{"compound": "zinc-blende GaSb", "space_group": "F-43m", "system": "S substituting for Sb, 1 in 16", "method": "LDA", "remark": "doubtful: it includes the strain energy of another functional's geometry", "substitution energy [eV]": -0.10}
{"compound": "GeBi4Te7", "space_group": "P-3m1", "system": "Rh substituting for Bi (site 2 of 2), 1 in 16", "method": "SCAN", "remark": "doubtful: it includes the strain energy of another functional's geometry", "substitution energy [eV]": 0.06}
{"compound": "ZrTe", "space_group": "P-6m2", "system": "Ta substituting for Zr, 1 in 18", "method": "HSE06", "substitution energy [eV]": 2.45}
{"compound": "Co-Ag-Al compound Co₂AgAl₄", "space_group": "R3m, #160", "system": "Mn on the Co site (3-fold site), 1 in 8", "method": "r²SCAN", "remark": "doubtful: it includes the strain energy of another functional's geometry", "substitution energy [eV]": -0.28}
{"compound": "Ti-Co-Ni-Cu compound TiCoNiCu", "space_group": "F4̄3m, #216", "system": "Pt on the Ni site, 1 in 8", "method": "r2SCAN+rVV10", "substitution energy [eV]": -0.76}
{"compound": "La-Au-Ga compound La₂AuGa₇", "space_group": "P4̄m2, #115", "system": "Ag on the Au site, 1 in 4", "method": "PET-OMAD-S (machine-learned potential)", "substitution energy [eV]": 0.59}
{"compound": "La-Rh-Sn compound LaRh₆Sn₄", "space_group": "P6̄m2, #187", "system": "In on the Sn site (9-fold site), 1 in 12", "method": "HSE06", "substitution energy [eV]": 1.00}
{"compound": "Pt₅Se₆Te₄", "space_group": "P3̄m1, #164", "system": "Nb on the Pt site (next to 3 Se and 3 Te), 1 in 20", "method": "HSE06+D3(BJ)", "remark": "doubtful: it includes the strain energy of another functional's geometry", "substitution energy [eV]": 0.60}
{"compound": "α-Si₃N₄", "space_group": "P31c, #159", "system": "Cd on the Si site (site 2 of 2), 1 in 12", "method": "r2SCAN+D3(BJ)-ATM", "remark": "doubtful: the cell isn't fully relaxed", "substitution energy [eV]": 8.68}
{"compound": "hafnium titanium phosphide HfTiP", "space_group": "P31m, #157", "system": "Mn on the Hf site, 1 in 9", "method": "r2SCAN+rVV10", "remark": "doubtful: it includes the strain energy of another functional's geometry", "substitution energy [eV]": 1.62}
{"compound": "GeSiC", "space_group": "I4̄m2, #119", "system": "As on the Si site, 1 in 10", "method": "PET-MAD-S 1.6 (machine-learned potential)", "substitution energy [eV]": 1.59}
{"compound": "Nb-Mo compound NbMo₃", "space_group": "P4/mmm, #123", "system": "Sn on the Nb site, 1 in 8", "method": "HSE06", "substitution energy [eV]": 1.60}
{"compound": "FeCoP4", "space_group": "P2/m", "system": "Sb substituting for P (next to 2 Co, 1 Fe and 1 P), 1 in 16", "method": "r²SCAN", "substitution energy [eV]": 1.35}
{"compound": "SrMg2Bi2", "space_group": "P-1", "system": "Ca substituting for Sr, 1 in 5", "method": "PET-MAD-S 1.6 (machine-learned potential)", "substitution energy [eV]": 0.52}
{"compound": "NbRhCuIn", "space_group": "F-43m", "system": "V substituting for Nb, 1 in 8", "method": "r2SCAN+SOC", "substitution energy [eV]": 0.58}
{"compound": "scandium gallium nitride Sc₃GaN₄", "space_group": "C2/m, #12", "system": "Si on the Ga site, 1 in 4", "method": "r²SCAN", "substitution energy [eV]": -0.01}
{"compound": "Al", "space_group": "I4/mmm, #139", "system": "In substitutional, 1 in 36", "method": "LDA", "remark": "doubtful: it includes the strain energy of another functional's geometry", "substitution energy [eV]": 0.62}
{"compound": "W-Zn-Al compound WZnAl₂", "space_group": "I4̄m2, #119", "system": "Ta on the W site, 1 in 9", "method": "HSE06", "substitution energy [eV]": -0.22}
{"compound": "SnGeSi10", "space_group": "P3m1", "system": "Al substituting for Si (site 9 of 10), 1 in 40", "method": "rev-vdW-DF2", "remark": "doubtful: it includes the strain energy of another functional's geometry", "substitution energy [eV]": 0.12}
{"compound": "platinum telluride Pt₂Te₃", "space_group": "C2/m, #12", "system": "Ge on the Pt site (next to 3 Pt and 3 Te), 1 in 12", "method": "PBEsol", "substitution energy [eV]": 1.04}
{"compound": "Ba3Mg4La", "space_group": "P4/mmm", "system": "Zr substituting for La, 1 in 4", "method": "BLYP", "remark": "doubtful: it includes the strain energy of another functional's geometry", "substitution energy [eV]": 1.50}
{"compound": "La-Ag-Zn compound LaAg₉Zn₃", "space_group": "P1̄, #2", "system": "Pb on the Ag site (10-fold site), 1 in 18", "method": "HSE06", "substitution energy [eV]": 0.27}
{"compound": "bismuth gallium oxide BiGaO₃", "space_group": "R3̄, #148", "system": "S on the O site, 1 in 24", "method": "MACE-MPA-0 (machine-learned potential)", "substitution energy [eV]": 2.31}
{"compound": "Mn-Al compound Mn₂Al", "space_group": "I4/mmm, #139", "system": "Co on the Mn site, 1 in 18", "method": "MACE-MPA-0 (machine-learned potential)", "substitution energy [eV]": -0.03}